DFT results

Task: estimate the r2SCAN+rVV10 result for a single W adatom on Si(111), with one F on each top Si atom (remark: this method missed its lab check on metal adatoms; a lower site may have been missed; an idealized termination; one such structure, met by chance).
Answer: E_ads (free-atom reference) after it has entered or rearranged the surface -3.949 eV